HSE06-D3(BJ)//r²SCAN+rVV10 run on hydroxylated (101) surface of α-cristobalite SiO₂, 4.9 OH nm⁻², all single silanols, reaction O-SiMe2(NMe2)* + NH2 → O-SiMe(NMe2)(CH2)* + NH3 (hydrogen abstraction by a radical; following O-H* + SiMe2(NMe2)2 → O-SiMe2(NMe2)* + HNMe2; the grafted Si is bonded to one O of the surface), 1.63 nm² cell (remark: not checked against measurements) finished: pre-reaction adsorption energy, negative when bound = -0.22 eV, energy change on going from the separated reactants to the separated products = -0.28 eV, E(adsorbed products) − E(separated reactants), before desorption = -0.42 eV, ΔE_des of the gaseous product = 0.13 eV